r²SCAN+rVV10 run on isolated Mn adatom on Au(111) finished: nearest-neighbor Au distance at the lowest-energy site = 2.58 Å, adatom height at the lowest-energy site, relative to the outermost atom of the clean surface = 1.89 Å, Bader charge at the preferred adsorption site = 0.85 e, abs(ms) of the adatom from Hirshfeld partitioning, lowest-energy adsorption site = 4.84 μB, ΔE(hcp − fcc) = 0.002 eV